First-principles data

Ti3Co2 [P4/mmm]
functional: GGA-PBEsol
wavenumber of the lowest-lying optical phonon at the Brillouin zone centre (negative if imaginary): 65.94 cm⁻¹

Ti6Sn2O [P-3m1]
functional: SevenNet-l3i5 (machine-learned potential)
mean atomic volume: 16 A^3/atom

Ti3Al [P6_3/mmc, #194], Y-on-Ti substitution (Y_{Ti}), 1 out of 18
functional: DFT-LDA
remark: doubtful: it includes the strain energy of another functional's geometry
substitutional energy: 1.2 eV

ScPbIO6 [P312, #149], neutral O vacancy (V_{O}), vs. pure elements, 27 atoms/cell
functional: HSE
remark: doubtful: it includes the strain energy of another functional's geometry
formation energy: 2.0 eV

YNi4Zn8 [C2/m, #12], Pt-on-Ni substitution (Pt_{Ni}), 1 out of 8
functional: GGA-PBEsol
substitutional energy: -0.7 eV

TaMo2ReSe8 [Pmm2, #25]
functional: MS-B86bl
remark: doubtful: it includes the strain energy of another functional's geometry
ΔH_f: -0.5 eV atom⁻¹

BaPd4Bi2 [P4_2/mnm, #136], In-on-Bi substitution (In_{Bi}), 1 out of 8
functional: r²SCAN
density of states N(E) averaged over approximately E_F ± 0.4 eV: 0.528 states/eV per atom

Ba5Sn2Bi [I4/mcm, #140]
functional: r²SCAN
a: 9.206 Å
unit-cell edge length c: 16.55 Å

CaZnIn [P31m], Ni substituting for Zn, 1 in 9
functional: r2SCAN+rVV10
substitutional energy: 0.5 eV

(100) Cs2NiPo2 surface [Immm, #71], 7.9 Å thick
functional: r2SCAN+rVV10
surface energy: 0.5 J/m^2

(10-10) CoSnF6 surface [R-3, #148], 6.0 Å thick
functional: HSE
magnetization M: 0.4 Bohr magnetons per atom

Al2BPAs2 [P3m1, #156]
functional: r²SCAN
remark: without LO-TO splitting
top zone-centre optical mode: 657 cm⁻¹

RbK4F5, (110) film, about 11 Å thick ({321} on the underlying cubic axes), with Tl for the outermost K
functional: HISS
theoretical bandgap: 6.3 eV

(0001) NbNi3 surface [R-3m, #166], 6.4 Å thick
functional: HSE
density of states N(E) averaged over approximately E_F ± 0.2 eV: 0.464 states/eV per atom

HgZn3Se4 [Cm]
functional: SevenNet-0+D3(BJ) (machine-learned potential)
bulk modulus K: 58 GPa

MgCd3Sc6Ag2 [I4mm]
functional: MACE-MPA-0 (machine-learned potential)
ΔH_f: -0.2 eV atom⁻¹

Zr4Mo4CN7 [Pm, #6], neutral Mo vacancy (V_{Mo}) (site 3 of 4), vs. pure elements, 32 atoms/cell
functional: SevenNet-l3i5 (machine-learned potential)
formation energy: 0.9 eV

CsMo3Te3, (10-10) film, about 9 Å thick
functional: HSE
remark: doubtful: the k-mesh, or the interpolation on it, may be too coarse
work function φ: 2.9 eV

CsHgFCl2 [P2_1/m, #11], S-on-F substitution (S_{F}), 1 out of 6
functional: r²SCAN
a: 7.644 Å
b: 4.621 Å
unit-cell edge length c: 8.842 Å
average distance from the dopant atom to the nearest neighboring atom: 2.295 Å
change in cell volume per atom: 5.527 %

Cs2CuNiAs2 [P1, #1]
functional: HSE
remark: doubtful: it includes the strain energy of another functional's geometry
enthalpy of mixing ΔH_mix from the C2/m end members CsCuAs and CsNiAs: 16.48 meV atom⁻¹

W2Cr2CN3 [P-6m2], neutral C interstitial, 32-atom cell, from the pure elements
functional: optB88-vdW
remark: doubtful: it includes the strain energy of another functional's geometry
formation energy: 3.8 eV

CuTi2Te4 [I4_1/amd, #141], Sn-on-Ti substitution (Sn_{Ti}), 1 out of 8
functional: GGA-PBEsol
substitutional energy: 1.2 eV

K2YScTe4 [P2/m, #10], neutral K vacancy (V_{K}) (site 2 of 2), 32 atoms/cell
functional: r²SCAN
average displacement of first-nearest-neighbor atoms away from the defect site: -0.016 Å
maximum host-atom displacement: 0.117 Å

SrZn2F6 [P-31m, #162]
functional: HISS
effective mass of electrons: 0.54 m_e